DFT results

Task: estimate the PET-OMAD-S (machine-learned potential) result for Al3TiN4 (100) (#139) (film 4.1 angstroms in thickness).
Answer: specific surface energy 1.32 J m-2